| Crystal | Symmetry | Case | measured | Theory | Result |
|---|---|---|---|---|---|
| Mo<sub>3</sub>GaN<sub>5</sub> | #166 | - | - | r²SCAN | volumetric mass density 7.08 g/cm³; energy relative to competing phases 298 meV atom⁻¹; E<sub>coh</sub> per atom 5.14 eV per atom; D(E<sub>F</sub>) 0.44 per eV per atom |
| TiAl<sub>2</sub>Te<sub>5</sub> | #194 | - | - | r2SCAN+rVV10 | volumetric mass density 5.62 g/cm³; energy relative to competing phases 118 meV atom⁻¹; E<sub>coh</sub> per atom 3.64 eV per atom; D(E<sub>F</sub>) 0.38 per eV per atom |
| ZrLa<sub>2</sub>O<sub>5</sub> | #62 | - | - | r²SCAN | volumetric mass density 6.93 g/cm³; energy relative to competing phases 57 meV atom⁻¹; E<sub>coh</sub> per atom 7.18 eV per atom |
| PtMn<sub>2</sub>SrTe<sub>6</sub> | #164 | - | - | r²SCAN | volumetric mass density 6.07 g/cm³; energy relative to competing phases 196 meV atom⁻¹; E<sub>coh</sub> per atom 3.34 eV per atom; D(E<sub>F</sub>) 0.34 per eV per atom |
| AlZn<sub>3</sub>As<sub>3</sub> | #119 | - | - | r2SCAN+rVV10 | volumetric mass density 5.11 g/cm³; energy relative to competing phases 15 meV atom⁻¹; E<sub>coh</sub> per atom 2.87 eV per atom |
| SnAl<sub>2</sub>As<sub>2</sub> | #31 | - | - | r2SCAN+rVV10 | volumetric mass density 4.31 g/cm³; energy relative to competing phases 80 meV atom⁻¹; E<sub>coh</sub> per atom 3.82 eV per atom; D(E<sub>F</sub>) 0.04 per eV per atom |
| Al<sub>2</sub>Fe<sub>6</sub>NbSc<sub>3</sub> | #8 | - | - | PBEsol | volumetric mass density 6.18 g/cm³; D(E<sub>F</sub>) 0.82 per eV per atom |
| IrCuO<sub>3</sub> | #227 | - | - | r²SCAN | volumetric mass density 8.90 g/cm³; energy relative to competing phases 324 meV atom⁻¹; E<sub>coh</sub> per atom 4.46 eV per atom; D(E<sub>F</sub>) 0.41 per eV per atom |
| RuBiLaO<sub>5</sub> | #2 | - | - | r2SCAN+rVV10 | volumetric mass density 7.89 g/cm³; energy relative to competing phases 28 meV atom⁻¹; E<sub>coh</sub> per atom 5.53 eV per atom |
| MnNbAs | #62 | - | - | r²SCAN | volumetric mass density 8.20 g/cm³; energy relative to competing phases 2 meV atom⁻¹; E<sub>coh</sub> per atom 4.70 eV per atom; D(E<sub>F</sub>) 0.45 per eV per atom |
| iron(III) phosphate | #20 | - | FePO4 (phase not stated): density 3.04 g/cm³ | r2SCAN+U | volumetric mass density 2.70 g/cm³; energy relative to competing phases 27 meV atom⁻¹ |
| CaSnC<sub>2</sub>O<sub>6</sub> | #14 | - | - | r²SCAN | volumetric mass density 3.66 g/cm³; E<sub>coh</sub> per atom 5.66 eV per atom |
| α-copper(II) orthovanadate | #2 | - | density 4.5 g/cm³ (mcbirneyite, calculated from X-ray cell) | r2SCAN+U | volumetric mass density 4.50 g/cm³; energy relative to competing phases 6 meV atom⁻¹ |
| zirconium(IV) oxynitrate | #14 | - | - | r2SCAN+rVV10 | volumetric mass density 3.12 g/cm³; energy relative to competing phases 91 meV atom⁻¹; E<sub>coh</sub> per atom 4.78 eV per atom |
| CuPd<sub>5</sub>V<sub>4</sub> | #83 | - | - | PBEsol | volumetric mass density 9.81 g/cm³; energy relative to competing phases 59 meV atom⁻¹; D(E<sub>F</sub>) 1.01 per eV per atom |
| RhSbTe | #31 | spin polarization neglected | RhSbTe (pyrite type): density 8.96 g/cm³ (298 K, X-ray density) | r2SCAN+rVV10 | volumetric mass density 8.52 g/cm³; E<sub>coh</sub> per atom 4.27 eV per atom; D(E<sub>F</sub>) 0.121 per eV per atom |
| TiGa<sub>2</sub>BaO<sub>6</sub> | #160 | - | - | r²SCAN | volumetric mass density 6.05 g/cm³; energy relative to competing phases 26 meV atom⁻¹; E<sub>coh</sub> per atom 5.67 eV per atom |
| trihafnium tetranitride | #62 | - | Hf3N4 (cubic (c-Hf3N4), I-43d): density 13.06 g/cm³ | r²SCAN | volumetric mass density 10.63 g/cm³; E<sub>coh</sub> per atom 7.29 eV per atom |
| Bi<sub>2</sub>Sn<sub>3</sub> | #166 | - | - | r2SCAN+rVV10 | volumetric mass density 8.46 g/cm³; energy relative to competing phases 77 meV atom⁻¹; E<sub>coh</sub> per atom 3.02 eV per atom; D(E<sub>F</sub>) 0.50 per eV per atom |
| HfCu<sub>2</sub>O<sub>3</sub> | #14 | - | - | r2SCAN+rVV10 | volumetric mass density 7.56 g/cm³; energy relative to competing phases 85 meV atom⁻¹; E<sub>coh</sub> per atom 6.03 eV per atom |
| PtCuSe<sub>2</sub> | #11 | - | - | r2SCAN+rVV10 | volumetric mass density 9.21 g/cm³; energy relative to competing phases 36 meV atom⁻¹; E<sub>coh</sub> per atom 4.22 eV per atom; D(E<sub>F</sub>) 0.19 per eV per atom |
| TiV4W3 | P-4m2 | - | - | r²SCAN | volumetric mass density 11.31 g/cm³; energy relative to competing phases 47 meV atom⁻¹; E<sub>coh</sub> per atom 5.93 eV per atom; D(E<sub>F</sub>) 1.03 per eV per atom |
| Heusler SnCo<sub>2</sub>Lu | - | - | - | r²SCAN | volumetric mass density 10.59 g/cm³; E<sub>coh</sub> per atom 4.51 eV per atom; D(E<sub>F</sub>) 0.254 per eV per atom |
| Nb4Ni2C | Fd-3m | - | - | r²SCAN | volumetric mass density 8.40 g/cm³; energy relative to competing phases -20 meV atom⁻¹; E<sub>coh</sub> per atom 6.49 eV per atom; D(E<sub>F</sub>) 1.04 per eV per atom |